Computed values

Within PBEsol, ScPO4 in P2/c is found to have a transverse speed of sound in a polycrystal of 4.480 km/s and an elastic Debye temperature of 711.0 K. ordered CaMgSn₀.₂₅Ge₀.₇₅ in I4mm, tetragonal was studied in MACE-MPA-0 (machine-learned potential), where its transverse speed of sound in a polycrystal equals 2.969 km/s and its elastic Debye temperature equals 336.0 K. Within PET-OMat-S (machine-learned potential), La2YFe2RuSi6 in C2/m is found to have a transverse speed of sound in a polycrystal of 2.798 km/s and an elastic Debye temperature of 355.4 K. ordered In₀.₂₅Al₀.₇₅P₀.₂₅Sb₀.₇₅ in R3m, rhombohedral was studied in PBEsol, where its transverse speed of sound in a polycrystal equals 2.571 km/s and its elastic Debye temperature equals 281.1 K. Ca₃EuZn₂ in P4mm, tetragonal was studied in HSE06, where its transverse speed of sound in a polycrystal equals 2.104 km/s and its elastic Debye temperature equals 218.0 K. Within r2SCAN, Sc4CuRuAg4 in Cmmm is found to have a transverse speed of sound in a polycrystal of 2.277 km/s and an elastic Debye temperature of 291.5 K. ordered Rb₁.₂₅K₀.₇₅S in Pm, monoclinic was studied in PBEsol, where its transverse speed of sound in a polycrystal equals 1.584 km/s and its elastic Debye temperature equals 165.4 K. Fr2CuAgTiTe4 in C222 was studied in PET-MAD-S 1.6+D3(BJ) (machine-learned potential), where its transverse speed of sound in a polycrystal equals 1.517 km/s and its elastic Debye temperature equals 153.8 K. AlO₃Sc in Pmc2₁, orthorhombic was studied in PBEsol, where its transverse speed of sound in a polycrystal equals 4.760 km/s and its elastic Debye temperature equals 734.4 K. In the lab, AlO3Sc (Pnma) shows a transverse speed of sound of 4.86 km/s (polycrystal, bulk density 4.15 g/cm3). Within PET-MAD-S 1.6 (machine-learned potential), Nb₂Pd₃Pt₃ in C222, orthorhombic is found to have a transverse speed of sound in a polycrystal of 2.343 km/s and an elastic Debye temperature of 313.4 K. BeGeNa₂SSe₃ in P1, triclinic was studied in PET-MAD-S 1.6 (machine-learned potential), where its transverse speed of sound in a polycrystal equals 1.976 km/s and its elastic Debye temperature equals 231.0 K. Within PBEsol, KNaS₄ScY in P2/m, monoclinic is found to have a transverse speed of sound in a polycrystal of 3.226 km/s and an elastic Debye temperature of 376.7 K. Within MACE-MPA-0 (machine-learned potential), Cd₃Ga₃SSb₃Se₂ in Cm, monoclinic is found to have a transverse speed of sound in a polycrystal of 1.929 km/s and an elastic Debye temperature of 208.6 K. BiF₄In in C2/c, monoclinic was studied in PBEsol, where its transverse speed of sound in a polycrystal equals 1.395 km/s and its elastic Debye temperature equals 168.7 K. ordered LuSi₀.₇₅Ge₀.₂₅S in I-42m, tetragonal was studied in MACE-MPA-0 (machine-learned potential), where its transverse speed of sound in a polycrystal equals 2.980 km/s and its elastic Debye temperature equals 370.7 K. Co₅Cu₆Pt in P-62m, hexagonal was studied in MACE-MPA-0 (machine-learned potential), where its transverse speed of sound in a polycrystal equals 2.649 km/s and its elastic Debye temperature equals 386.6 K.